Simulation summary

Compound  System  Method  Remark  Result
near-interface Si vacancy in a pseudomorphic Si₀.₇₅Ge₀.₂₅/Si(001) heterostructure  7.6 Å into the Si0.75Ge0.25 from interface 1, at a site bonded to 1 Ge + 3 Si  HSE06  one site in one model; this method missed its lab check  isotropic Si-29 hyperfine coupling of the atom with the most spin (charge state +1) -254.6 MHz
gaseous SiCl⁻  triplet, anion of: chlorosilylidyne radical  ωB97X-D3(BJ)  -  zero-point energy 0.023 eV; harmonic wavenumber 376 cm-1
wurtzite-type AlN with calcium substituted on 16.7% and hafnium on 16.7% of the cation sites  (0001) film at +2% biaxial strain, one quasi-random Al32Ca8Hf8N48 cell  r2SCAN+rVV10  -  density 4.610 g/cm³; effective polar phonon frequency (perpendicular to c) 543 cm-1; effective polar phonon frequency (along c) 458 cm-1
CH3I adsorbed on W(110)  -  r2SCAN+rVV10//rev-vdW-DF2  the same calculation in rev-vdW-DF2 missed its lab check on binding energies  harmonic free energy of adsorption at 10 Pa (200 °C) -0.30 eV; harmonic free energy of adsorption at 10 Pa (300 °C) -0.07 eV; harmonic free energy of adsorption at 10 Pa (400 °C) 0.15 eV